Simulation summary

* Pb2SnSSe2 (P-3m1), -2% biaxial strain in the (10-10) plane: DFT-r2SCAN energy relative to the unstrained cell 6.411 meV/atom, mean in-plane stress, positive in tension -1.877 GPa
* W2YCsO8 (P-3m1, trigonal): DFT-r2SCAN volume 22 Å³ per atom
* InNb6Mo (Pm-3, cubic): DFT-PBEsol calculated band gap 0.0 eV
* SbInSe3 (P2_1/m, monoclinic): DFT-PBEsol bulk modulus 31 GPa
* AuZr4 (I4/mmm, tetragonal): MACE-MPA-0 (machine-learned potential) bulk modulus 109 GPa
* ordered Ge0.625Si0.375 (Pm, monoclinic), +3.6% biaxial strain in the (001) plane, other dimensions held: DFT-HSE06 (remark: doubtful) calculated smallest direct gap 0.598 eV
* ordered HgSe0.5S0.5 (C2/m, monoclinic): rVV10 (remark: doubtful: it includes the strain energy of another functional's geometry) formation energy -0.1 eV per atom
* Al3CoIr2Ti3 (P-62m, hexagonal): DFT-r2SCAN density 8.426 g/cm³, mean distance to the nearest neighbour 2.554 Å, lattice constant a 7.125 Å, lattice constant c 2.994 Å, mean distance from the Co site to its 6 nearest neighbours 2.421 Å
* ordered Ba0.5Sr0.5C2 (P-1, triclinic): r2SCANh+SOC calculated band gap 3.3 eV
* MoVTaS6 (P3m1, trigonal): DFT-PBEsol density of states within about 0.2 eV of the Fermi level 0.425 states/eV per atom, spin polarisation near the Fermi level -24.22 %, largest spin moment on one atom 1.038 μB
* ZnCa2Sr (P4/mmm, tetragonal): DFT (LDA) lowest optical phonon at the zone centre (negative if imaginary) 66.09 cm⁻¹
* SrNiBr6 (R-3m): DFT (LDA) (remark: doubtful: it relaxed to a cell whose proportions differ from the given one's by over 8%) lowest optical phonon at the zone centre (negative if imaginary) -41.09 cm⁻¹
* Sr2Ba4Te3S3 (Cm, monoclinic): DFT-r2SCAN volume 36 Å³ per atom
* La4BiAsSb2 (P2/m): DFT (LDA) density of states within about 0.2 eV of the Fermi level 0.147 states/eV per atom
* WYMgBaO6 (Cm, monoclinic): DFT-PBEsol elastic Debye temperature 436.8 K
* AuPtNb2 (P4/mmm, tetragonal): DFT-PBEsol bulk modulus 228 GPa